Computed values

Task: estimate the hybrid DFT (HSE06) result for LaNiCuGa in R3m, rhombohedral.
Answer: density of states within about 0.2 eV of the Fermi level 0.595 states/eV per atom and mean Fermi velocity 4.554 10⁵ m/s

Task: estimate the DFT (r2SCAN) result for InAl2P3 in I-4m2, tetragonal (2 GPa).
Answer: lattice constant a 3.936 Å, lattice constant c 16.72 Å, density 3.356 g/cm³, mean distance to the nearest neighbour 2.386 Å, shortest distance from P to its first shell of neighbours 2.358 Å and longest distance from P to its first shell of neighbours 2.509 Å